First-principles data

1. titanium silicide TiSi (#65), under biaxial strain of -1.5% in the (001) plane: DFT (PBE) maximum first-shell Si–neighbour separation r_max 2.824 Å, (001) out-of-plane strain 1.254 %
2. nickel manganese germanide Ni₂MnGe (#225), fixed Ni₂MnSn cell: DFT (PBE) average DOS within approximately ±0.2 eV of the Fermi level 0.717 states/eV per atom, average band velocity magnitude at E_F 3.992 10⁵ m/s, spin polarization ratio near the Fermi energy -20.67 %, largest on-site spin moment 3.635 μ_B
3. W2Ta3 (Fmmm): r2SCAN meta-GGA atomic volume 17 Å³/atom
4. I3 Sb1 (#173): r2SCAN+D3(BJ) (remark: without LO-TO splitting) highest optical phonon frequency at Γ 176 cm⁻¹; vs experiment: I3 Sb1 (R-3): highest zone-centre phonon = 177 cm⁻¹ (powder, Au mode, dispersed in Nujol, infrared absorption)
5. Cl2 In1 Te2 Y1, nanosheet, strained +1.2% along both in-plane axes: revPBE (remark: doubtful) E_vac − E_VBM 5.8 eV
6. FeCoNi (Imm2): DFT-LDA computed band gap 0.0 eV
7. Ti-Ta-Mo compound TiTaMo₄ (#10), under biaxial strain of -0.75% in the (001) plane: r2SCAN meta-GGA maximum first-shell Ti–neighbour separation r_max 3.148 Å, (001) out-of-plane strain 0.802 %
8. MgCdGe2O4 (P4mm): r2SCAN meta-GGA atomic volume 15 Å³/atom
9. cesium lead selenide Cs₂PbSe₃ (#12): PBE0 computed direct gap E_g,dir 2.541 eV
10. CoPt3Ge4 (Pm), +2.25% biaxial strain in the (001) plane, other dimensions held: r2SCAN meta-GGA average DOS within approximately ±0.2 eV of the Fermi level 0.347 states/eV per atom, strain energy E_s 17.84 meV per atom, ⟨σ_∥⟩ (tension positive) 7.769 GPa
11. antifluorite Rb2Se (Fm-3m), +1.6% biaxial strain in the (110) plane: DFT (PBE) strain energy E_s 1.567 meV per atom, ⟨σ_∥⟩ (tension positive) 0.363 GPa
12. ordered Hf₀.₇₅Zr₀.₂₅O₂ (#25), under biaxial strain of +2.25% in the (100) plane: PBE0@PBE computed direct gap E_g,dir 7.090 eV